First-principles data

Task: estimate the r2SCAN meta-GGA result for LiNbFePb (F-43m).
Answer: electron band mass 0.49 m_e

Task: estimate the MS1 result for CsAuSeS (Pmc21) (superlattice with 2/2 periodicity).
Answer: electron band mass 0.61 m_e

Task: estimate the r2SCAN meta-GGA result for YLuBi2O8 (C2) (1 + 1 superlattice).
Answer: electron band mass 0.32 m_e

Q: What does DFT-LDA give for RbHTe (P21/m)?
A: The electron band mass is 0.29 m_e.

Q: What does HSE06 hybrid DFT give for Ir2Sn2SeS (Pc) (superlattice with 2/2 periodicity)?
A: The electron band mass is 2.38 m_e.

Task: estimate the DFT-LDA result for Zn2Cd2SeTe3 (R3m) (superlattice with 2/2 periodicity).
Answer: electron band mass 0.05 m_e

Q: What does r2SCAN meta-GGA give for ZrSnSi2O8 (I-4) (superlattice with 1/1 periodicity)?
A: The electron band mass is 0.52 m_e.

Q: What does MVS give for orthorhombic InVO4?
A: The electron band mass is 2.77 m_e.

Q: What does TASK give for RbAlAsH (R3m) (remark: doubtful)?
A: The electron band mass is 0.39 m_e.

Q: What does GLLB-SC give for 3C-GeC?
A: The electron band mass is 0.33 m_e.

Q: What does AM05 give for ScAlN2 (Pmc21)?
A: The electron band mass is 0.63 m_e.

Task: estimate the r2SCAN meta-GGA result for RbAuC2 (P42/mmc).
Answer: electron band mass 0.32 m_e

Task: estimate the MS0 result for NaInAs (C2/m).
Answer: electron band mass 0.11 m_e

Q: What does HSE06 hybrid DFT give for Sr2OTe (P4/nmm)?
A: The electron band mass is 0.35 m_e.

Task: estimate the r2SCAN meta-GGA result for SiGeO4 (P21) (superlattice with 4/4 periodicity).
Answer: electron band mass 0.71 m_e

Q: What does r2SCAN meta-GGA give for Re2AlGaSi2 (P4mm) (superlattice with 1/1 periodicity)?
A: The electron band mass is 0.50 m_e.

Q: What does DFT-LDA give for Sr2CeZrN4 (P2/m) (1 + 1 superlattice) (remark: doubtful: the gap is so narrow that the bands may be inverted)?
A: The electron band mass is 0.31 m_e.

Q: What does r2SCAN meta-GGA give for delafossite CuGaO2 (R-3m)?
A: The electron band mass is 0.49 m_e.

Task: estimate the r2SCAN meta-GGA result for Rb2ZrI6 (Fm-3m) (remark: doubtful).
Answer: electron band mass 1.17 m_e

Task: estimate the DFT (PBEsol) result for AlNbO4 (Fd-3m).
Answer: electron band mass 1.88 m_e

Task: estimate the DFT (PBEsol) result for CsKCAs2 (Cm) (1 + 1 superlattice).
Answer: electron band mass 0.88 m_e

Q: What does r2SCAN+D3(BJ) give for Cs2LuScTe4 (R-3m) (1 + 1 superlattice)?
A: The electron band mass is 0.63 m_e.

Q: What does r2SCAN meta-GGA give for K2Al2SeS3 (Cm) (remark: doubtful)?
A: The electron band mass is 0.41 m_e.

Q: What does r2SCAN-L give for Ga2AsP (Pca21) (superlattice with 2/2 periodicity)?
A: The electron band mass is 0.18 m_e.

Task: estimate the LAK result for β-cristobalite SiO2 (I-42d).
Answer: electron band mass 0.56 m_e
When SiO2 (amorphous) is measured, the electron mass is 0.5 m_e (film, tunnelling effective mass, thermally grown thin oxide, Fowler-Nordheim tunnelling).

Task: estimate the r2SCAN meta-GGA result for Cs2Au2TeSe (Amm2) (superlattice with 1/1 periodicity).
Answer: electron band mass 0.42 m_e

Task: estimate the DFT (PBEsol) result for Pb2HfZrO6 (Amm2) (superlattice with 1/1 periodicity).
Answer: electron band mass 0.34 m_e

Task: estimate the DFT-LDA result for Li2Lu2Pd2SiGe (R3m) (superlattice with 1/1 periodicity).
Answer: electron band mass 0.37 m_e

Task: estimate the SCAN result for Ag2AlGaS4 (P2221) (superlattice with 2/2 periodicity).
Answer: electron band mass 0.21 m_e

Q: What does r2SCAN meta-GGA give for ZrGeO4 (I41/amd)?
A: The electron band mass is 0.63 m_e.

Task: estimate the HSE06 hybrid DFT result for Li3AgH4Se2S2 (P2) (superlattice with 2/2 periodicity).
Answer: electron band mass 0.40 m_e

Task: estimate the HSE06 hybrid DFT result for Sr2MgH6 (P-3m1) (remark: doubtful).
Answer: electron band mass 0.39 m_e